compound & symmetry & case & functional & V/N [Å³/atom] \\
\hline
ZrCu & Cm & - & MEAM (force field) & 17.3 \\
NbZrO$_{4}$ & P4/mmm & - & DFT-PBEsol & 10.5 \\
SnTiPb$_{2}$O$_{6}$ & P4/mmm & at 5 gigapascals & DFT-PBEsol & 12.5 \\
Si2GeSn & P-4m2 & - & DFT (r2SCAN) & 24.2 \\